{"formula": "KFe2F6", "sg": "P4/mmm, tetragonal", "xc": "r²SCAN", "energy of formation [eV per atom]": -2.7}
{"formula": "B6S", "sg": "R-3m", "xc": "r²SCAN", "energy of formation [eV per atom]": -0.3}
{"formula": "TlF", "sg": "Fm-3m, cubic", "experiment": "formation enthalpy -326 kJ/mol (NaCl type)", "xc": "r²SCAN", "energy of formation [eV per atom]": -1.8}
{"formula": "BeSb2", "sg": "I41/amd, tetragonal", "xc": "r²SCAN", "energy of formation [eV per atom]": 0.0}
{"formula": "Hf3Ir3PbBi2", "sg": "Imm2", "xc": "r²SCAN", "energy of formation [eV per atom]": -0.6}
{"formula": "P4S16", "sg": "P-1, triclinic", "xc": "r2SCAN+D3", "energy of formation [eV per atom]": -0.1}
{"formula": "Ca2LaFe3O8", "sg": "R-3m, rhombohedral", "xc": "r2SCAN+U", "energy of formation [eV per atom]": -2.4}
{"formula": "Cu3Au-type VIr3", "xc": "GGA-PBE", "energy of formation [eV per atom]": -0.5}